Task: estimate the r2SCAN+SOC result for a neutral vacant Ca site in BaCaGa2Si2 [P6_3/mmc, no. 194] (36 atoms/cell).
Answer: density of states N(E) averaged over approximately E_F ± 0.4 eV 0.321 states/eV per atom

Q: What does r²SCAN give for Co4Ni3Pt2Cu [Cm, no. 8]?
A: The density of states N(E) averaged over approximately E_F ± 0.4 eV is 0.911 states/eV per atom, the spin polarisation in the vicinity of the Fermi level is -65.91 %, the largest local magnetic moment (spin contribution) is 2.085 μ_B and the energy of mixing ΔE_mix (reference states: Co4Ni5Cu and Co4Pt5Cu, both in space group Cm) is -23.86 meV atom⁻¹.

Q: What does HSEsol give for a neutral vanadium-on-Ge antisite (next to 5 Ge, 3 Mo and 2 V) in V2MoGe6 [C222, no. 21] (36 atoms/cell)?
A: The density of states N(E) averaged over approximately E_F ± 0.4 eV is 0.356 states/eV per atom.

Task: estimate the r2SCAN+rVV10 result for a neutral vacant Ir site in IrCuAl2 [Cmme, no. 67] (32 atoms/cell).
Answer: density of states N(E) averaged over approximately E_F ± 0.4 eV 0.185 states/eV per atom

Q: What does optB88-vdW give for a neutral vacant Hf site (site 1 of 4) in Hf3CN2 [P-1, no. 2] (24 atoms/cell)?
A: The density of states N(E) averaged over approximately E_F ± 0.4 eV is 0.175 states/eV per atom.

Q: What does r²SCAN give for WPt8 [I4/mmm, no. 139]?
A: The density of states N(E) averaged over approximately E_F ± 0.4 eV is 0.795 states/eV per atom.

Task: estimate the LDA result for a neutral vacant Ga site (site 5 of 5) in InGa5N5Sb [P3m1, no. 156] (36 atoms/cell).
Answer: density of states N(E) averaged over approximately E_F ± 0.4 eV 0.155 states/eV per atom

Task: estimate the HSE result for CoNi3Ge2Si2 [Amm2, no. 38].
Answer: density of states N(E) averaged over approximately E_F ± 0.4 eV 0.146 states/eV per atom

Q: What does r²SCAN give for a neutral H interstitial defect in Nb10Ge7 [P-31m, no. 162] (34 atoms/cell)?
A: The density of states N(E) averaged over approximately E_F ± 0.4 eV is 0.478 states/eV per atom.

Task: estimate the r²SCAN result for an Ag-on-Cu substitution (site 4 of 5) in RuCo4Cu9 [P-6m2, no. 187] (x_Ag = 3.7%).
Answer: density of states N(E) averaged over approximately E_F ± 0.4 eV 0.585 states/eV per atom, spin polarisation in the vicinity of the Fermi level -33.59 %, cell spin magnetic moment 23.69 μ_B and largest local magnetic moment (spin contribution) 1.944 μ_B

Task: estimate the vdW-DF3-opt2 result for a neutral Al-on-Sc antisite in ScAuAl [P-62c, no. 190] (36 atoms/cell).
Answer: density of states N(E) averaged over approximately E_F ± 0.4 eV 0.452 states/eV per atom

Q: What does r2SCAN+rVV10 give for a Rh-on-vanadium substitution in L12 VPd3 (sublattice concentration 1/8)?
A: The density of states N(E) averaged over approximately E_F ± 0.4 eV is 0.962 states/eV per atom, the spin polarisation in the vicinity of the Fermi level is 34.80 % and the largest local magnetic moment (spin contribution) is 1.827 μ_B.

Q: What does HSE give for a neutral Ca-on-Y antisite in CaYAgCu [F-43m] (32-atom cell)?
A: The density of states N(E) averaged over approximately E_F ± 0.4 eV is 0.598 states/eV per atom.

Q: What does HSE give for FeCo23Ni6Cu6 [P31m, no. 157] (remark: doubtful: the run may have ended in a false, metastable or unconverged electronic or spin state)?
A: The density of states N(E) averaged over approximately E_F ± 0.4 eV is 0.349 states/eV per atom, the spin polarisation in the vicinity of the Fermi level is -38.68 % and the largest local magnetic moment (spin contribution) is 3.261 μ_B.

Task: estimate the GGA-PBEsol result for a Zn-on-Al substitution in ZrAuAl2 [P4/mmm, no. 123] (sublattice concentration 1/16).
Answer: density of states N(E) averaged over approximately E_F ± 0.4 eV 0.405 states/eV per atom

Task: estimate the HISS result for Sb substituting for Ir in Ca2IrCuN [P4/mmm] (1 in 6).
Answer: density of states N(E) averaged over approximately E_F ± 0.4 eV 0.240 states/eV per atom

Task: estimate the OFR2 result for a neutral vacant Al site in YTaAl [P4/nmm, no. 129] (24 atoms/cell).
Answer: density of states N(E) averaged over approximately E_F ± 0.4 eV 0.943 states/eV per atom

Task: estimate the r²SCAN result for MgLa2Zn3Ga4 [C222, no. 21].
Answer: density of states N(E) averaged over approximately E_F ± 0.4 eV 0.308 states/eV per atom

Q: What does HSE give for a neutral vacant Ca site (site 1 of 2) in Ca2SnBiO6 [R3, no. 146] (30 atoms/cell)?
A: The density of states N(E) averaged over approximately E_F ± 0.4 eV is 0.074 states/eV per atom.

Task: estimate the GGA-PBEsol result for Ti3HfCN3 [Pm-3m].
Answer: density of states N(E) averaged over approximately E_F ± 0.4 eV 0.369 states/eV per atom

Q: What does GGA-PBEsol give for a neutral Sc-on-Zn antisite in Sc5Pd4Zn [P4/mmm] (40-atom cell)?
A: The density of states N(E) averaged over approximately E_F ± 0.4 eV is 0.870 states/eV per atom.

Q: What does BLYP give for Ba2CuPoO6 [Fm-3m, no. 225]?
A: The density of states N(E) averaged over approximately E_F ± 0.4 eV is 0.324 states/eV per atom.

Task: estimate the GGA-PBEsol result for a neutral O interstitial in SrMgInAl2 [Imm2] (25-atom cell).
Answer: density of states N(E) averaged over approximately E_F ± 0.4 eV 0.300 states/eV per atom

Q: What does r²SCAN give for a neutral native N interstitial in ordered Zr0.75Ti0.25N [Cmmm, no. 65] (32 atoms/cell)?
A: The density of states N(E) averaged over approximately E_F ± 0.4 eV is 0.331 states/eV per atom.